{"compound": "substitutional Mn at the Rh site of the Σ5 (310)[001] symmetric tilt grain boundary in CsCl-type RhAl", "system": "replacing Rh at the most open boundary site, coverage of one solute atom per 0.84 nm²", "method": "DFT-r2SCAN", "remark": "not checked against measurements", "energy change on moving the solute from a substitutional site in bulk RhAl to the segregation site [eV]": -0.55}